DFT results

compound & space group & system & functional & remark & result \\
\hline
Al2B2P3Sb & R3m & - & BLYP & - & cell volume per atom 19.1 Å3/atom \\
NaCa2SbO & P4/mmm & - & SOGGA & - & me* 0.13 m_0 \\
TiMnGa intermetallic & I4mm & - & DFT (PBEsol) & - & ΔHf -0.39 eV/atom \\
K₃H₃Br₂ClI₃ & P1 & - & DFT (PBEsol) & - & hole effective mass mh* harmonically averaged over directions 0.721 m_0; VRH shear modulus G 2.60 GPa; VRH-averaged elastic modulus E 6.88 GPa; maximum zone-centre phonon frequency ω_max of the modelled cell 1863 1/cm; ΔE_mix vs. Pm KHClI and Pm KHBrI 0.073 meV atom⁻¹; ν_VRH 0.322 \\
SnTaS₃Se & P3m1 & - & r2SCAN+rVV10 & without LO-TO splitting & highest Γ-point phonon frequency 359 1/cm \\
GaAlIn₂NAs₃ & Pmm2 & - & PET-OMAD-S (machine-learned potential) & - & wavenumber of the lowest-lying optical phonon at the Brillouin zone centre (negative if imaginary) 53.77 1/cm \\
Sc5AuS8 & F-43m & - & DFT-LDA & - & calculated energy band gap 0.78 eV \\
Ga2AlAsSb2 & I-4m2 & -1% uniaxial strain along [110] & DFT (PBEsol) & - & wavenumber of the lowest-lying optical phonon at the Brillouin zone centre (negative if imaginary) 54.19 1/cm \\